First-principles data

Q: What does optB88-vdW//r²SCAN+rVV10 give for tricarbonyl(trimethylenemethane)ruthenium adsorbed on a full inhibitor layer of trichloro(propyl)silane (bound by Si(nPr)Cl3 → SiC3H7Cl* + 2 Cl*; 1.3 per nm²), less one molecule per cell, on bare Ru(0001) (1.57 nm² cell) (remark: not checked against measurements)?
A: The molecular adsorption energy (negative if bound) is -3.07 eV.

Q: What does r²SCAN+rVV10 give for bis(acetylacetonato)dioxomolybdenum adsorbed on a full inhibitor layer of acetic acid (bound by AcOH → C2H3O* + O* + ½ H2; 3.9 per nm²), less one molecule per cell, on clean Mo(110) surface (supercell area of 1.54 nm²) (remark: not checked against measurements)?
A: The molecular adsorption energy (negative if bound) is -3.76 eV.